compound; space group; case; experiment; functional; remark; result
CoPd2Ni; P4/mmm; +1.5% biaxial strain in the (110) plane; -; MACE-MPA-0 (machine-learned potential); -; "E(ε) − E(0) 5.766 meV per atom; average in-plane stress (σxx + σyy)/2 (tensile > 0) 4.471 GPa"
WMoO6; #25; +1.5% biaxial strain in the (010) plane, other dimensions held; -; PBE; doubtful: the gap is so narrow that the bands may be inverted; harmonic average of the effective mass of holes over crystal directions 1.762 m0
1T-HfSe2; -; -; band gap 1.13 eV (n-type); HSE06; -; calculated bandgap energy 0.91 eV
Ba2HfMnO6; P4/mmm; -; -; HSEsol; not the ground state; calculated bandgap energy 0.00 eV
2H-WSe2; #194; -3.6% biaxial strain in the (0001) plane, other dimensions held; -; r²SCAN+D3(BJ)-ATM; -; softest optical mode frequency at q = 0 (negative if unstable) 24.00 cm-1
SbAl3P3As; Pmm2; -; -; LDA; -; calculated bandgap energy 0.00 eV
CdZnS2; #160; -; -; MACE-MPA-0 (machine-learned potential); -; formation enthalpy -0.70 eV per atom
GeSi2; #164; -; -; PBE; -; calculated bandgap energy 0.40 eV
CdInAlSe4; -; sheet; -; PBE+D3(BJ); -; electron affinity χ 4.56 eV
Ga3AlB2N6; #8; -; -; rev-vdW-DF2; -; effective mass of electrons 0.34 m0
CoPtSi2; P21; on the lattice of CoNiSi2; -; PBEsol; -; near-Fermi-level density of states (DOS, window half-width ≈ 0.2 eV) 0.344 states/eV per atom
Zr3Si3N8; #146; -; -; HSE06@PBE; -; calculated lowest direct bandgap 3.858 eV
SnGeTe4; Cmmm; -; -; PBE; -; near-Fermi-level density of states (DOS, window half-width ≈ 0.2 eV) 0.888 states/eV per atom
LiCo2GaO4; #12; at 4 GPa; -; r²SCAN+SOC; doubtful; near-Fermi-level density of states (DOS, window half-width ≈ 0.2 eV) 0.076 states/eV per atom
Li6PBi; #187; -; -; PBEsol; -; softest optical mode frequency at q = 0 (negative if unstable) 79.62 cm-1
TaZn2; #227; -; -; revPBE; -; compression modulus 145 GPa